wurtzite beryllium oxide in No. 186, iron substituting for beryllium (FeBe) | r2SCAN | no. of unpaired electrons for defect charge +2: 4 | no. of unpaired electrons for defect charge +1: 5 | no. of unpaired electrons for defect charge 0: 4 | no. of unpaired electrons for defect charge -1: 3 | no. of unpaired electrons for defect charge -2: 2 | no. of unpaired electrons for defect charge -3: 1
(0001) surface of β-Si₃N₄ bearing 6.0 NH₂ and 6.0 NH per square nanometer, band of the Si-N stretch of NH2 bonded to Hf and Si (one mode per cell) at the reacting site before the step N-Hf(NH2)(NEtMe)2* + NH3 → N-Hf(NH2)2(NEtMe)* + HNEtMe (earlier: Hf(NEtMe)4 binds at N-H and loses NEtMe as HNEtMe, then NH3 replaces the grafted group's NEtMe with NH2, releasing HNEtMe), computational cell 1.5 nm² in area | rev-vdW-DF2 (remark: such values missed their lab check in r2SCAN+rVV10) | wave number (harmonic): 771 cm-1
Pd(111) with 1.0 Cl/nm² on the terrace, etch step *PdCl + *Cl → PdCl2(g) (the Pd is an adatom, and takes Cl from the terrace), periodic surface cell, 1.05 nm² in area | transition-state theory on rev-vdW-DF2//r²SCAN+rVV10 (remark: not checked against measurements; a higher saddle may lie on the way; its electronic state is in doubt; the products lie above the transition state) | base-10 logarithm of the rate constant over the barrier, in s⁻¹, at 25 °C: 11.5 | base-10 logarithm of the rate constant over the barrier, in s⁻¹, at 250 °C: 12.1
H diffusion along the coincidence interface of Ru(0001) with N-terminated TiN(111), matched at 16:13 surface cells, rotated by 13.9°, TiN strained by 0.3% and 0.3% | r2SCAN (remark: this method missed its lab check; an idealized interface) | relative stability of substitutional H (energy above the lowest-energy H state there): 0.23 eV | interstitial hydrogen energy relative to the most stable hydrogen state there: 0.00 eV
solid Cr(C7H8)(C7H5N) (C7H8 has SMILES Cc1ccccc1, C7H5N has SMILES N#Cc1ccccc1), molecular crystal, space group Pbca, 8 formula units per primitive cell | r²SCAN+rVV10//rev-vdW-DF2 (remark: the same calculation in rev-vdW-DF2 missed its lab check on differences between like compounds; melting and decomposition are ignored) | log10 VP (Pa, 25 °C): -4.2 | log10 VP (Pa, 75 °C): -1.3 | log10 VP (Pa, 125 °C): 0.8 | log10 VP (Pa, 175 °C): 2.4 | sublimation temperature at 1 Torr vapor pressure: 438 K
hydrogen interstitial (H_i) in the vicinity of the bixbyite In₂O₃(001)–amorphous Al₂O₃ interface, on the a-Al₂O₃ side, 1.2 Å from interface 1, bonds: 1 O at charge +1, 2 In at charge -1 | TASK (remark: one site in one model; shallow levels aren't counted) | energetically favoured charge state throughout the energy gap of In₂O₃ in the bixbyite structure: 1 e
amorphous In-Zn-O with In:Zn = 1:5, O atom (bonded to 2 In and 2 Zn; 3.05 Å from the defect) at an O vacancy (charge 0; the missing O was bonded to 2 In and 2 Zn; nearest metals Zn at 1.7 Å, In at 1.9 Å, In at 2.3 Å, Zn at 2.3 Å and Zn at 2.9 Å) | r2SCAN (remark: such values missed their lab check; a learned potential made the glass; it may ionize in a larger cell) | oxygen-17 quadrupolar coupling C_Q: 3.21 MHz | EFG asymmetry parameter η: 0.65
bixbyite indium oxide in No. 206, vanadium substituting for indium, charge 0, spin 1, on the In site with 6 O at a mean 2.19 Å, about C2 symmetry, nucleus: O with 1 V at 2.07 Å and 3 In at 2.17 to 2.25 Å, 2.07 Å from the atom with the most spin, mean of 2 alike | PBEsol on HSE06 geometries | ¹⁷O A_iso: -2.41 MHz | A_dip(¹⁷O) (A∥ = A_iso + 2A_dip): 1.48 MHz | nuclear quadrupole coupling constant of ¹⁷O: 2.10 MHz | Voronoi spin population of the atom: 0.003 electrons
(111)A-oriented GaAs with a clean 2×2 surface, reaction Si2H6(g) → SiH3* + SiH3* (dissociative adsorption; SiH3 goes to the Ga atom and SiH3 to the As atom) at two bonded surface atoms (bare Ga and bare As), slab model with a 1.66 nm² lateral cell | transition-state theory on HSE06-D3(BJ)//r²SCAN+rVV10 (remark: r2SCAN+rVV10 missed its lab check on barriers) | log10 of the gas-surface reaction rate in s⁻¹ per free site at a reactant gas pressure of 1 Torr and 400 °C: -6.2 | log10 of the gas-surface reaction rate in s⁻¹ per free site at a reactant gas pressure of 1 Torr and 550 °C: -4.8 | log10 of the gas-surface reaction rate in s⁻¹ per free site at a reactant gas pressure of 1 Torr and 700 °C: -3.7 | base-10 logarithm of the rate constant (s⁻¹) at 400 °C, with the adsorbed state as the initial state: 0.1 | base-10 logarithm of the rate constant (s⁻¹) at 550 °C, with the adsorbed state as the initial state: 2.2 | base-10 logarithm of the rate constant (s⁻¹) at 700 °C, with the adsorbed state as the initial state: 3.7
amorphous In-Ga-O with In:Ga = 3:1, O atom (bonded to 3 In; 2.56 Å from the defect) at interstitial H (charge +1; as a hydroxyl; nearest metals In at 2.7 Å, In at 2.7 Å, In at 2.8 Å, In at 2.9 Å and In at 3.0 Å) | HSE06 on r²SCAN geometries (remark: such values missed their lab check; a learned potential made the glass; includes a lasting rearrangement of the glass) | oxygen-17 quadrupolar coupling C_Q: 4.49 MHz
zinc at the Σ7 (0001) twist grain boundary in hexagonal close-packed ruthenium, solute coverage of one atom per 1.33 nm² | r2SCAN (remark: only its sign was checked against measurements) | Rice-Wang ΔW_sep per solute, most favorable free-surface site on either side of the fracture (< 0 embrittling): -0.69 eV | solute-induced change in work of separation, with the solute at its most stable site on either fracture surface: -0.08 J/m^2
bare CoSi2(111), ending in a Si-Co-Si trilayer, C atom (bonded to 3 H and C; one of 2 alike) of intact adsorbed iPrOH, coverage 0.91 per nm² | PBEsol ΔSCF on r²SCAN+rVV10 geometries (remark: not checked against measurements; the hole is probably overscreened in this small cell) | core-level C 1s binding-energy shift (relative to C bonded to 3 H and C in gaseous iPrOH, a mean over 2 such atoms, after adding the adsorbate-free surface's work function): 0.00 eV
protolytic equilibrium [B(C₆H₅O₂)(OH)₂] ⇌ [B(C₆H₄O₂)(OH)₂]⁻ + H⁺ in aqueous medium, ligand, in any protonation state: catecholate | ωB97M-V/C-PCM//B3LYP-D4 with no outer waters and a literature proton hydration energy (remark: the same calculation in ωB97M-V/SMD missed its lab check) | −log K_a at 25 °C: 2.5
ordered Hf₀.₅Zr₀.₅O₂ in No. 7, complex of titanium substituting for hafnium and a hydrogen interstitial defect (Ti_Hf–Hᵢ), polar orthorhombic phase, Hf and Zr in alternate (001) planes, charge -3, spin 1, about C1 symmetry, nucleus: Zr with 7 O at 2.07 to 2.34 Å, 3.4 Å from the atom with the most spin | HSE06 (remark: hardly checked against measurements for such a metal; the isotropic part is numerically unsure by about 3 MHz; the isotropic part lacks core polarization) | A(⁹¹Zr) principal value (smallest in magnitude): 0.54 MHz | intermediate-magnitude principal value of the ⁹¹Zr hyperfine tensor: 1.17 MHz | ⁹¹Zr principal hyperfine coupling constant of largest magnitude: 1.36 MHz
zincite (zinc oxide), manganese substituting for zinc (MnZn), charge 0, spin 5/2, about C3v symmetry, nucleus: O with 4 Zn at 1.97 to 1.98 Å, 4.97 Å from the atom with the most spin, mean of 9 alike | HSE06 | ¹⁷O A_iso: -0.41 MHz | A_dip(¹⁷O) (A∥ = A_iso + 2A_dip): -0.11 MHz | nuclear quadrupole coupling constant of ¹⁷O: -0.11 MHz | Voronoi spin population of the atom: 0.001 electrons | spin-up minus spin-down p occupation in the atom's PAW sphere: 0.001 electrons
gas-phase electron-impact loss of the Me-amd ligand as a rearranged cation from Ge(OH)(Me-amd), leaving neutral Ge(OH) with 2 e⁻ in the final state, Me-amd: N,N'-dimethylacetamidinato | CCSD(T)//ωB97X-D3(BJ) (remark: not checked against measurements) | thermodynamic threshold energy at 0 K: 11.95 eV